Compound & Space group & System & Functional & Result \\
\hline
CaFe3O4 & Pm-3m, #221 & - & r2SCAN & largest atomic spin magnetic moment 3.628 μB \\
Nb8NiPt3 & C2/m, #12 & - & PBEsol & ΔEf -0.35 eV/atom \\
NbWAl6 & C2/m, #12 & neutral V_Al (next to 8 Al, 2 Nb and 2 W), relative to the pure elements, supercell of 24 atoms & MACE-MPA-0 (machine-learned potential) & E_form 1.78 eV \\
Zr6RhAl2 & P-62m, #189 & neutral Zr_Al, 27-atom host supercell & vdW-DF & DOS within ~0.4 eV of EF 1.034 states/eV per atom \\